| crystal | symmetry | case | theory | remark | calculated band gap [eV] |
|---|---|---|---|---|---|
| BaGa2SnO6 | R32 | on the lattice of BaAl2SnO6 | DFT (PBEsol) | doubtful: the gap is so narrow that the bands may be crossed or inverted | 0.02 |
| monoclinic AlB2N3 | Cm | - | HSE06@PBE | - | 4.40 |
| tetragonal Hf2InKO6 | I-42m | at 4 GPa | LAK | - | 2.41 |
| B4N3As | P-6m2 | - | PBE0 | doubtful | 0.96 |